Within r2SCAN molecular dynamics, one impact of a neutral 25 eV Xe atom on initially bare Si(100), with buckled dimers (p(2×2)), after adding 13.5 F per nm² (incident along the normal, on a line that passes 0.72 Å from F 1.0 Å above the top and 1.81 Å from Si 0.2 Å below the top, slab at 0 K) (remark: the total energy wasn't well conserved; one trajectory, not a mean) is found to have a max. recoil energy (target Si atoms) of 2.45 eV and a max. recoil energy (target F atoms) of 6.93 eV.